First-principles data

Compound & Symmetry & Case & Method & Result \\
\hline
Sc2SbSe & P4/mmm & on the lattice of Sc2AsSe & TM & DOS within ~0.2 eV of E$_F$ 0.381 states/eV per atom; Fermi velocity averaged over the Fermi surface 6.329 10⁵ m/s \\
Ca$_2$NiPdZn & Imm2 & at 20 GPa & r²SCAN-L & DOS within ~0.2 eV of E$_F$ 0.439 states/eV per atom \\
B$_5$NP$_3$Sb & R3m & - & r²SCAN+SOC & DOS within ~0.2 eV of E$_F$ 0.050 states/eV per atom \\
RbReCl6 & R-3 & - & r2SCAN meta-GGA & DOS within ~0.2 eV of E$_F$ 0.529 states/eV per atom; spin polarization near E$_F$ 100 %; largest local spin magnetic moment μ$_{spin}$ 1.414 μ_B \\
CN$_3$NbZr$_3$ & Amm2 & - & r2SCAN meta-GGA & DOS within ~0.2 eV of E$_F$ 0.316 states/eV per atom \\
IrRhIn2 & Fm-3m & - & DFT (PBEsol) & DOS within ~0.2 eV of E$_F$ 0.578 states/eV per atom; Fermi velocity averaged over the Fermi surface 3.964 10⁵ m/s; direction-averaged Drude plasma frequency 4.831 eV; bulk resistivity × MFP, directional mean 13.62 10⁻¹⁶ Ω m² \\
Co$_2$Ge$_2$La & I4/mmm & - & HSE06 hybrid DFT & DOS within ~0.2 eV of E$_F$ 0.271 states/eV per atom \\
CuMoTi & P4/nmm & +0.75% biaxial strain in the (100) plane & DFT (PBEsol) & DOS within ~0.2 eV of E$_F$ 0.531 states/eV per atom; direction-averaged Drude plasma frequency 4.603 eV; bulk resistivity × MFP, directional mean 11.16 10⁻¹⁶ Ω m²; total energy per atom referenced to zero strain 1.643 meV/atom; average in-plane normal stress (+ tensile, − compressive) 2.404 GPa \\
Cd$_3$Nb & Pm$\bar{3}$m & - & r2SCAN meta-GGA & DOS within ~0.2 eV of E$_F$ 0.418 states/eV per atom; Fermi velocity averaged over the Fermi surface 4.856 10⁵ m/s; G$_{Hill}$ 52.86 GPa; VRH Young's modulus 136.0 GPa; elastic stiffness constant C$_{11}$ 154.9 GPa; elastic stiffness constant C$_{12}$ 81.89 GPa \\
NbIr & P4/mmm & -1.6% biaxial strain in the (110) plane & r2SCAN meta-GGA & DOS within ~0.2 eV of E$_F$ 0.751 states/eV per atom; Fermi velocity averaged over the Fermi surface 6.453 10⁵ m/s; total energy per atom referenced to zero strain 8.012 meV/atom; average in-plane normal stress (+ tensile, − compressive) -5.127 GPa \\
In$_2$NZr$_6$ & Fm$\bar{3}$m & - & r²SCAN-L & DOS within ~0.2 eV of E$_F$ 1.200 states/eV per atom \\
LiPd$_7$ & Fm$\bar{3}$m & - & DFT (PBEsol) & DOS within ~0.2 eV of E$_F$ 1.482 states/eV per atom \\
Er-In-Cu compound ErInCu$_4$ & F$\bar{4}$3m, no. 216 & in the ErAuCu$_4$ lattice & DFT (PBEsol) & DOS within ~0.2 eV of E$_F$ 1.247 states/eV per atom; spin polarization near E$_F$ -78.00 %; largest local spin magnetic moment μ$_{spin}$ 2.596 μ_B \\
C$_5$Si$_3$Zr$_2$ & I$\bar{4}$m2 & - & DFT (PBEsol) & DOS within ~0.2 eV of E$_F$ 0.113 states/eV per atom; G$_{Hill}$ 39.67 GPa; VRH Young's modulus 111.0 GPa; elastic stiffness constant C$_{11}$ 353.8 GPa; elastic stiffness constant C$_{12}$ 47.38 GPa; elastic stiffness constant C$_{13}$ 134.3 GPa \\
CuNb$_8$ & I4/mmm & - & optB86b-vdW & DOS within ~0.2 eV of E$_F$ 1.057 states/eV per atom \\
Au$_2$CuPd$_2$Sn & R3m & - & SOGGA & DOS within ~0.2 eV of E$_F$ 0.383 states/eV per atom \\
Hf3Mo2Pd & P4/mmm & on the lattice of Nb3Mo2Pd & r²SCAN-L & DOS within ~0.2 eV of E$_F$ 0.886 states/eV per atom \\
CaCuLa$_2$Sr & P4/mmm & - & r2SCAN meta-GGA & DOS within ~0.2 eV of E$_F$ 1.652 states/eV per atom; direction-averaged Drude plasma frequency 2.498 eV; basal-plane Drude plasma energy ħω_p 2.514 eV; ħω_p,c 2.464 eV; bulk resistivity × MFP, directional mean 22.06 10⁻¹⁶ Ω m²; ab-plane ρ × λ 22.30 10⁻¹⁶ Ω m² \\
C$_2$SiSn$_5$ & R3m & - & r²SCAN+rVV10 & DOS within ~0.2 eV of E$_F$ 0.192 states/eV per atom \\
GaInPd$_2$Ti$_2$ & P$\bar{6}$m2 & - & OFR2 & DOS within ~0.2 eV of E$_F$ 0.700 states/eV per atom \\
Pt3ZnGa2 & P4/mmm & - & HSE12s & DOS within ~0.2 eV of E$_F$ 0.228 states/eV per atom \\
BiLiZr & P4/nmm & on the lattice of ScZrBi & DFT (PBEsol) & DOS within ~0.2 eV of E$_F$ 1.036 states/eV per atom \\
Z-phase TaCrN & P4/nmm & - & r2SCAN meta-GGA & DOS within ~0.2 eV of E$_F$ 0.339 states/eV per atom \\
HfNb$_2$Si$_2$Zr & I4mm & - & SCAN & DOS within ~0.2 eV of E$_F$ 0.466 states/eV per atom \\